DFT results

compound & symmetry & case & method & work function Φ [eV] \\
\hline
Hf$_{5}$CN$_{4}$ & R-3m & (0001)-oriented surface, Hf-terminated, with C beneath & r2SCAN meta-GGA & 4.60 \\
In$_{2}$Cu$_{2}$Pd$_{2}$TiHf & P-4m2 & (101)-oriented surface, terminated by a half-occupied layer of Cu, with HfTi beneath & r2SCAN meta-GGA & 4.00 \\
InNi$_{2}$Ho$_{2}$ & Cmmm & (001)-oriented surface, Ni$_{2}$In-terminated, with 2 Ho beneath & r2SCAN meta-GGA & 4.38 \\
GaCuIrNi & F-43m & (110)-oriented surface, GaCuIrNi-terminated, with GaCuIrNi beneath & r2SCAN meta-GGA & 4.98 \\
Sn$_{2}$Pd$_{4}$LaBa & P-6m2 & (10-11)-oriented surface, Pd-terminated, with La beneath & r2SCAN meta-GGA & 3.19 \\
Zn$_{2}$Pd$_{3}$Nb & P4/mmm & (100)-oriented surface, terminated by a half-occupied layer of NbZn$_{2}$, with 3 Pd beneath & r2SCAN meta-GGA & 4.14 \\
Ni$_{4}$Co$_{3}$ & I4/mmm & (001)-oriented surface, Ni-terminated, with Co and Co beneath & r2SCAN meta-GGA & 4.66 \\
PrCuCd & P-62m & (0001) surface, ending in Cu2Cd3 over Pr3Cu & r2SCAN meta-GGA & 3.92 \\